Computed values

GaZr5 (space group Cmmm), (110) face, outermost layer Zr, subsurface Zr and Zr; r2SCAN meta-GGA; work function: 3.47 eV
YSc6Zr (space group P-6m2), (10-11) surface, ending in ScZr over YSc; r2SCAN meta-GGA; work function: 3.19 eV
BaZn13 (space group Fm-3c), (100) surface, ending in Ba over 2 Zn; r2SCAN meta-GGA; work function: 2.15 eV
InIrY4 (space group F-43m), (111) face, outermost layer 3 Y, subsurface Y; r2SCAN meta-GGA; work function: 3.09 eV
Y3SnC (space group Pm-3m), (111) surface, ending in half a plane of C over Y3Sn; r2SCAN meta-GGA; work function: 3.88 eV
half-Heusler AuErSn (space group F-43m), (110) face, outermost layer AuErSn, subsurface AuErSn; r2SCAN meta-GGA; work function: 3.96 eV
YZn12 (space group I4/mmm), (110) surface, ending in half a plane of Zn over 2 Zn and YZn2; r2SCAN meta-GGA; work function: 4.28 eV
B2Nb3Ru5 (space group P4/mbm), (210) face, outermost layer 2 B (out of Ru2B2), subsurface Ru; r2SCAN meta-GGA; work function: 4.63 eV